DFT results

## one Zn atom on a free-standing octahedral (1T) HfS<sub>2</sub> monolayer missing one S atom from the upper face and a nearest S atom from the lower face, at the saddle point for penetration through the sheet
r2SCAN+rVV10 results
out-of-plane distance from the center plane of the sheet: 0.16 angstrom
Bader charge of Zn: -0.26 e
shortest Zn–Hf interatomic distance: 2.56 angstrom
energy cost of deforming the sheet: 0.40 eV

## a-In–Ga–Zn–O with cation ratio In:Ga:Zn = 3:1:1, O atom (bonded to 2 In and 1 Ga; 3.73 Å from the defect) at an O vacancy holding two H (charge +2; as one H on metal and a hydroxyl; the missing O was bonded to 2 In and 2 Zn; nearest metals In at 2.0 Å, Zn at 2.2 Å, In at 2.4 Å, Zn at 2.7 Å and Zn at 3.1 Å)
DFT-r2SCAN results
remark: such values missed their lab check; a learned potential made the glass
C_Q (e²qQ/h) of ¹⁷O: 5.94 MHz
quadrupole asymmetry parameter η: 0.56

## CO2 adsorbed on bare Ru(0001), coverage 0.99 per nm², intact
r2SCAN+rVV10 results
Bader net charge on the adsorbed molecule or its fragments: -0.92 e
change in surface work function due to the adsorbate: 0.36 eV

## InGaZnO4 (P2/m), N on O's site next to Zn on Ga's site, Ga and Zn ordered in rows, charge +1, spin 1/2, on the O site with 2 Ga and 2 Zn at a mean 1.99 Å, about Cs symmetry, nucleus: In with 6 O at 2.11 to 2.21 Å, 2.97 Å from the atom with the most spin
r2SCAN on HSE06 geometries results
remark: this charge is never the stable one; the isotropic part lacks core polarization
¹¹⁵In isotropic hyperfine constant: -44.0 MHz
¹¹⁵In dipolar hyperfine coupling T (A∥ = A<sub>iso</sub> + 2T): -0.93 MHz

## initially bare α-Al2O3(0001), after replacing 5.1 O per nm² by 2 F each, reaction O(surface) + 2 HF(g) → 2 F(surface) + H2O(g), 1.37 nm² cell
RPBE//r2SCAN+rVV10 results
remark: not checked against measurements
cumulative average reaction energy up to this coverage, starting from zero: -2.27 eV
avg. reaction energy, initial coverage 2.9 nm⁻², final coverage as stated: -1.85 eV

## AlN (P6<sub>3</sub>mc), hexagonal wurtzite, one-dimensional strain perpendicular to (10-10), lateral cell dimensions kept constant
DFT-r2SCAN results
small-strain longitudinal modulus: 412 GPa

## Mo (Im-3m), Mn on Mo's site
RPBE results
remark: a doubtful electronic state; the same calculation in PBEsol missed its lab check
defect relaxation volume: -2.5 Å^3
strain derivative of the formation energy under tensile biaxial strain in the (110) plane: 44 meV/%
dE_f/dε (uniaxial stress ∥ [100], tensile ε > 0): 20 meV/%

## free-standing HfO<sub>2</sub> slab (parent phase: polar orthorhombic Pca21, orientation: (001), cation layers: 6), polar axis: c, cell area: 26 Å², NH<sub>3</sub> uptake: 2 per face per cell, face labels: as-cut polarization
PBEsol on r2SCAN+rVV10 geometries results
remark: not checked against measurements
energy of the parent bulk crystal relative to the bulk monoclinic (P21/c) phase: 60.0 meV per cation

## decomposition of adsorbed CHC to adsorbed C2 and adsorbed H on the silicon-terminated (10-11) face of hexagonal MoSi<sub>2</sub>
harmonic transition-state theory on rev-vdW-DF2 results
remark: this method missed its lab check on barriers; the barrier may be too low, as DFT didn't follow the whole path
log₁₀ of the forward rate constant k<sub>f</sub> (s⁻¹) at 200 °C: -3.3
log₁₀ of the forward rate constant k<sub>f</sub> (s⁻¹) at 300 °C: -0.3
log₁₀ of the forward rate constant k<sub>f</sub> (s⁻¹) at 400 °C: 1.8
log10 k<sub>b</sub> (s⁻¹ per site, unit coverages) at 300 °C: 7.3

## H-occupied O vacancy in amorphous In-Ga oxide with In:Ga = 3:1
DD-PBE0 results
remark: a learned potential made the glass; not checked against measurements; in r2SCAN it would probably ionise first at some sites
σ over sites of the lowest single-hop barrier for metal-bonded H to hydroxyl, charge +1: 0.37 eV
site-to-site standard deviation of the lowest H hopping barrier, metal-to-metal hops, q = +1: 0.54 eV

## gaseous Ni(EtCp)(OH), name: (ethylcyclopentadienyl)(hydroxo)nickel
ωB97M-V without VV10//ωB97X-D3(BJ) results
remark: not checked against measurements
mean electronic polarisability at zero frequency: 15.7 Å^3

## pristine RuAl (110) facet, surface Al atom (bonded to 6 Ru and 3 Al, and to 2 Si of the adsorbate; level with the adsorbate-free surface's top heavy atom) beside reacted trisilylamine (split into H4NSi3 (on Al and Ru) and 5 × H (on Ru)), surface coverage 1.00 nm⁻²
RPBE ΔSCF on r2SCAN+rVV10 geometries results
remark: its lab check passed, but had no case like this; other products may be lower
ΔE<sub>B</sub>(Al 2p3/2) relative to the substrate line: 0.55 eV

## Cu(111) carrying one adatom, added Cu atom (originally bonded to 3 Cu) carrying 2 Cl and 1 py (py = pyridine), 1.37 nm² surface cell
r2SCAN+rVV10 results
remark: a state may be metastable
Bader charge q of the copper atom: 0.56 e
Q<sub>Bader</sub>(ligands, total): -1.11 e
outward shift of the Cu atom: 0.15 angstrom
length of the shortest bond between Cu and a surface atom: 2.48 angstrom
number of unbroken bonds between the Cu atom and the surface: 3

## Cl-loss channel forming PCl<sub>2</sub>⁻ in DEA to gaseous PCl<sub>3</sub>
PBE0-D3(BJ)//ωB97X-D3(BJ) results
remark: not checked against measurements
E<sub>th</sub> (thermochemical, 0 K): 1.76 eV

## alpha-quartz SiO<sub>2</sub> (P3<sub>2</sub>21), P<sub>Si</sub>-F<sub>O</sub> associate, charge -1, spin 1/2, about C1 symmetry, nucleus: O with 1 Si at 1.61 Å and 1 P at 1.62 Å, 1.62 Å from the atom with the most spin
r2SCAN on HSE06 geometries results
remark: this charge is never the stable one; in a test radical the isotropic part was over 25% off the all-electron value
¹⁷O A<sub>iso</sub>: -8.57 MHz
uniaxial hyperfine constant b of the oxygen-17 nucleus (A∥ = a + 2b): -3.86 MHz

## surface-bound N<sub>2</sub> on IrSi (011) in the b < a < c axis setting, Si-terminated
rev-vdW-DF2 results
remark: this method missed its lab check on binding energies
adsorption free energy in the harmonic approximation at 200 °C and 10 Pa: 0.75 eV
adsorption free energy in the harmonic approximation at 300 °C and 10 Pa: 0.92 eV
adsorption free energy in the harmonic approximation at 400 °C and 10 Pa: 1.09 eV

## sinoite (Si<sub>2</sub>N<sub>2</sub>O), V<sub>N</sub>-O<sub>N</sub> associate, charge -1, spin 1/2, about C1 symmetry, nucleus: Si with 1 O at 1.63 Å and 3 N at 1.71 to 1.73 Å, 5.26 Å from the atom with the most spin
DFT-HSE06 results
remark: the isotropic part lacks core polarization
²⁹Si principal hyperfine coupling constant (smallest in magnitude): -27.5 MHz
middle principal silicon-29 HFC value by magnitude: -27.7 MHz
²⁹Si A-tensor eigenvalue of greatest magnitude: -33.8 MHz

## rutile TiO2 with 1 Sr for Ti and 2 F for O in 8 formula units, lowest arrangement found, stress-free, space group Imm2, the ideal rutile cell's axes a ≤ b
DFT-PBEsol results
remark: the same calculation in r2SCAN+rVV10 missed its lab check; undoped rutile TiO2 comes out much too soft
soft-mode frequency ω<sub>s</sub> in the a direction: 209 cm⁻¹
soft phonon frequency for polarization along b: 209 cm⁻¹
soft-mode wavenumber along c: 107 cm⁻¹
ratio of the soft-mode dielectric strength to the ionic permittivity along a: 0.48
b-axis soft-mode contribution normalized to the b-axis ionic dielectric constant: 0.48
soft-mode dielectric strength normalised to the sum over all polar phonons (E ∥ c): 0.12

## polar orthorhombic (Pca21) HfO2 with Mg on 3.12% of the cation sites and compensating vacancies on 1.56% of the O sites, (111) film at -3% biaxial strain, one quasi-random Hf31MgO63 cell, uniform polarization reversal through the tetragonal structure
HSE06 on r2SCAN+rVV10 geometries results
computed E<sub>g</sub> (at the transition state): 5.5 eV

## single Rh adatom at an A-type step on Rh(111) with Zn in every other edge site
RPBE results
remark: the same calculation in r2SCAN+rVV10 missed its lab check on metal adatoms; the added element's arrangement is assumed
adsorption energy of the adatom attached to the step from the lower terrace, free-atom reference (negative = bound): -4.644 eV

## CuAl2-type Mo<sub>2</sub>B
optB88-vdW//rev-vdW-DF2 results
remark: not checked against measurements
enthalpy of formation: -0.3 eV per atom
experiment: formation enthalpy = -106.8 kJ/mol (tetragonal)

## HCN adsorbed on the (131) surface of C54-phase TiSi<sub>2</sub> with mixed Si/Ti termination (lattice parameters a < b < c)
rev-vdW-DF2 results
remark: this method missed its lab check on binding energies; the surface itself rearranges
adsorption free energy in the harmonic approximation at 200 °C and 10 Pa: -0.83 eV
adsorption free energy in the harmonic approximation at 300 °C and 10 Pa: -0.57 eV
adsorption free energy in the harmonic approximation at 400 °C and 10 Pa: -0.31 eV

## CaMgSi<sub>2</sub>O<sub>6</sub> in non-crystalline form, reaction Mg-O + H2O → Mg-OH + H-O of one molecule with one Mg-O bond, at one 1.97 Å bond picked as typical, with the attacked Mg bonded to 6 O, and the leaving O to 1 Si, 1 Mg and 1 Ca at angles of 101° and 129° to the bond
transition-state theory on r2SCAN+rVV10 results
remark: not checked against measurements; a learned potential made the glass; other bonds change too; the search is unsure in glasses with a metal; includes the molecule's move from another atom, where it may react more easily; the attacked bond doesn't fully break; no tunnelling or back reaction
log10 of the reaction rate constant k in s⁻¹ at 400 °C, starting from the molecular precursor state beside the bond: 3.5
log10 of the reaction rate constant k in s⁻¹ at 900 °C, starting from the molecular precursor state beside the bond: 7.7

## the gas-phase ligand exchange B(CH3)3 + BH3 → BH(CH3)2 + BH2CH3
ωB97X-D3(BJ) results
r(B–H) for the bond formed in the first product: 1.21 angstrom
B-H Mayer BO (bond formed, product 1): 0.98
Hirshfeld stockholder charge on the first product's boron atom: 0.19 e
d(B–C) of the new bond in the second product: 1.56 angstrom
MBO of the newly formed B–C bond in product 2: 1.16
Hirshfeld (stockholder) charge on the second product's B atom: 0.18 e

## gas-phase dissociative electron attachment e⁻ + HfMe4 → HfMe3 + CH3⁻
B2GP-PLYP-D3(BJ)//ωB97X-D3(BJ) results
remark: not checked against measurements
E<sub>th</sub> (thermochemical, 0 K): 3.55 eV

## diamond cubic Si (Fd-3m), Cu on Si's site, charge +1, spin 1, about C3v symmetry, nucleus: Si with 4 Si at 2.35 to 2.38 Å, 5.87 Å from the atom with the most spin, mean of 3 alike
PBEsol on HSE06 geometries results
remark: the ground state is unsure; the isotropic part lacks core polarization
A<sub>iso</sub>(²⁹Si): -4.26 MHz
²⁹Si anisotropic hyperfine parameter b (with A∥ = a + 2b): -1.51 MHz

## AlFI<sub>2</sub>* → AlI<sub>2</sub>* + F* on Al/Rh-terminated RhAl(110)
r2SCAN+rVV10//rev-vdW-DF2 results
remark: this method puts whole depositions too far uphill; a bond is so stretched that an adsorbate may be little more than its pieces; a pose with a barely broken bond is lower
surface reaction energy ΔE, each adsorbate in its own cell: 1.44 eV

## reaction in water with HCl and As(OH)<sub>2</sub>(OAs(OH)<sub>2</sub>) as reactants and AsCl(OH)<sub>2</sub> and As(OH)<sub>3</sub> as products, purely implicit solvation in pure water, undissociated molecules at 1 M
r2SCAN-D4/SMD//B3LYP-D4 results
remark: checked against only a few measurements
Gibbs free energy of reaction at 25 °C: -43.4 kJ mol⁻¹

## polar orthorhombic Hf<sub>0.5</sub>Zr<sub>0.5</sub>O<sub>2</sub> whose cation sites are 12.5% La and 6.25% Ce, with 3.12% of the O sites vacant to compensate, fully relaxed, one Hf<sub>13</sub>Zr<sub>13</sub>La<sub>4</sub>Ce<sub>2</sub>O<sub>62</sub> special quasirandom structure (SQS), single-domain, x_1 along the long axis and x_3 along P, with P referenced to fluorite
DFT-r2SCAN results
remark: not checked against measurements; the polar phase is strongly distorted
piezo coefficient d33: -0.8 pm/V
piezo coefficient d31: -1.7 pm/V
piezo coefficient d32: -1.6 pm/V
piezo coefficient d15: 1.6 pm/V
piezo coefficient d24: 6.5 pm/V
thin-film piezoelectric coefficient d33,f along c, substrate-clamped: -1.90 pm/V

## a free-standing (001) film of 6 cation layers cut from monoclinic (P21/c) Hf0.5Zr0.5O2, Hf and Zr in alternate planes, with 4 H2O taken up on each face per 27 Å² cell
r2SCAN+rVV10 results
remark: not checked against measurements; some molecules are loosely bound and turn easily; sensitive to the arrangement of H
cation interlayer distance d_1,2, counted from the higher-vacuum-level face: 2.621 angstrom
cation interlayer distance d_2,3, counted from the higher-vacuum-level face: 2.597 angstrom
cation interlayer distance d_3,4, counted from the higher-vacuum-level face: 2.595 angstrom
cation interlayer distance d_4,5, counted from the higher-vacuum-level face: 2.579 angstrom
cation interlayer distance d_5,6, counted from the higher-vacuum-level face: 2.562 angstrom

## solid In(C5H7O3)3 (C5H7O3 has SMILES COC(=O)C=C(C)[O-]), hypothetical P-1 molecular crystal with 2 formula units in the primitive cell, packing taken from the Al analog
PBE0-D4//rev-vdW-DF2 results
remark: the same calculation in rev-vdW-DF2 missed its lab check on differences between like compounds
static sublimation energy without vibrational contributions: 129.2 kJ mol⁻¹
approximate solid-to-gas enthalpy change at 298 K (static energy change − 2RT): 124.2 kJ mol⁻¹
dispersion component (D4) of the static energy of sublimation: 135.0 kJ mol⁻¹

## gas-phase fragmentation of CF<sub>3</sub>CF=CH<sub>2</sub> into CH<sub>2</sub>CFCF<sub>2</sub> and atomic fluorine, parent molecule: 2,3,3,3-tetrafluoropropene
PBE0-D3(BJ)//ωB97X-D3(BJ) results
remark: not checked against measurements
bond dissociation energy at 0 K: 4.76 eV